Computed values

| formula | case | functional | remark | result |
|---|---|---|---|---|
| reaction Ru(PhEt)* → Ru* + PhEt* on Ru(0001) | PhEt: ethylbenzene | harmonic transition-state theory on r²SCAN+rVV10//rev-vdW-DF2 | the same calculation in rev-vdW-DF2 missed its lab check on barriers; DFT didn't follow the whole path | decadic logarithm of the forward rate coefficient in s⁻¹ at 200 °C 4.0; decadic logarithm of the forward rate coefficient in s⁻¹ at 300 °C 5.3; decadic logarithm of the forward rate coefficient in s⁻¹ at 400 °C 6.3; 300 °C reverse rate constant per site at unit coverages, log10(k/s⁻¹) 1.2 |
| a-SiO_x with x = 1.75 (simulation cell: Si40O70) | reaction Si-O + NH3 → Si-NH2 + H-O of one molecule with one Si-O bond, one bond chosen as representative, 1.61 Å long, coordination 4 O at the attacked Si and 2 Si at the leaving O, angle at that O 142° | r²SCAN+rVV10 | the glass is a bond-switching model | ΔE_ZPE for the reaction (starting from the free gas and the empty glass) 0.09 eV |